Calculated properties

LDA gives Fe2S3 [P-31c] a theoretical band-gap energy of 0.0 eV.
HSE06 gives AgSe4SiTl [I-4] a theoretical band-gap energy of 1.6 eV.
r2SCAN+rVV10+SOC predicts that Ag2IrMo2Pt3 [Pmm2] (-1% uniaxial strain along [001]) has a theoretical band-gap energy of 0.0 eV.
r2SCAN predicts that Cl6Ge2Pb [C2/m] (-3% uniaxial strain along [100]) has a theoretical band-gap energy of 3.2 eV.
HSE06 gives MgPb3S6Sn2 [P3m1] a theoretical band-gap energy of 0.3 eV.
HSE06 gives ordered CdS0.25Se0.5Te0.25 [R3m] a theoretical band-gap energy of 0.8 eV.
HISS+SOC gives ScSn4Ta2 [I4/mmm] a theoretical band-gap energy of 0.0 eV.
LDA gives Al3Mo2 [I4/mmm] (+2.4% biaxial strain in the (001) plane, other dimensions held) a theoretical band-gap energy of 0.0 eV.
evGW@r2SCAN predicts that C6H9FO4 [P212121] has a theoretical band-gap energy of 9.0 eV.
LDA+U predicts that O'3-NaNiO2 [C2/m] (+0.75% biaxial strain in the (001) plane) has a theoretical band-gap energy of 0.5 eV.
HSE06 gives Ag3Ga4Pt [R3] a theoretical band-gap energy of 0.0 eV.
GW (G₀W₀@PBE) gives ordered InSe0.5S0.5 [P-6m2] (+2% biaxial strain in the (0001) plane) a theoretical band-gap energy of 0.8 eV.
r2SCAN predicts that Co4Fe2PtNi3 [P4mm] has a theoretical band-gap energy of 0.0 eV.
HSE06+D3 gives C2H8INOGe [P-1] (at 4.5 GPa) a theoretical band-gap energy of 4.1 eV.
LDA gives Co4ReTi [F-43m] a theoretical band-gap energy of 0.0 eV.
RS-DDH predicts that LuScCu2O2Se2 [P4mm] has a theoretical band-gap energy of 2.1 eV.
vdW-DF3-opt2 gives Ge2Mo [P6222] (-1.5% biaxial strain in the (0001) plane) a theoretical band-gap energy of 0.0 eV. In experiments on unstrained Ge2Mo (phase not stated), the band gap is 0 eV (metallic, no gap).
GW (G₀W₀@r2SCAN) predicts that C12H14Cl2N2O8 [P-1] (at 1.5 GPa) has a theoretical band-gap energy of 6.2 eV.
PBEsol gives Au4Ca3Sc [P4/mmm] (-4.5% biaxial strain in the (001) plane) a theoretical band-gap energy of 0.0 eV.
HSE06 predicts that Cd2PbSe2Te [P3m1] (on the lattice of Cd2HgSe2Te) has a theoretical band-gap energy of 1.2 eV.
HSE06 gives CuPtZr4 [I422] (-2% biaxial strain in the (100) plane) a theoretical band-gap energy of 0.0 eV.
HSE06+D3(BJ) predicts that ordered In0.75Ga0.25Se0.75S0.25 [R3m] (+3.6% shear strain between [11-20] and [0001]) has a theoretical band-gap energy of 1.3 eV.
HSE06 gives PbS4SnZn2 [Pmmm] a theoretical band-gap energy of 0.0 eV.
PBEsol gives AgAuCoCuSn4 [Cm] a theoretical band-gap energy of 0.0 eV.
PBEsol gives CaInSn4 [Immm] a theoretical band-gap energy of 0.0 eV.
HSE06 predicts that Cu2Cd2SSe3 [Cmmm] has a theoretical band-gap energy of 0.0 eV.
HSE12s predicts that Al4Cu2NbW [C222] (C222 order) has a theoretical band-gap energy of 0.0 eV.
SOGGA11 gives HfTa2Zn3 [P4/mmm] a theoretical band-gap energy of 0.0 eV.
HSE06 gives CaTlO3 [Pm-3m] a theoretical band-gap energy of 0.0 eV.
GW (G₀W₀@r2SCAN) predicts that C4H5NO4S [P-1] (+2% biaxial strain in the (100) plane, other dimensions held) has a theoretical band-gap energy of 6.7 eV.
PBEsol predicts that C4Si3Ta [Amm2] (at 12 GPa) has a theoretical band-gap energy of 0.0 eV.
HSE06 gives SiZr2 [I4/mcm] (-1.2% uniaxial strain along [110]) a theoretical band-gap energy of 0.0 eV. When unstrained SiZr2 (tetragonal, I4/mcm) is measured, the band gap is 0 eV (metallic, no gap).